- fluorite cadmium fluoride: r2SCAN+D3 (remark: of the electrons alone, at long wavelengths) refractive index n 1.63, birefringence Δn 0.000 [expt.: refractive index = 1.56 (C1 (fluorite), at 589 nm)]
- La2MgTiO6 (P21/c): RPBE (remark: of the electrons alone, at long wavelengths) refractive index n 2.27, birefringence Δn 0.0380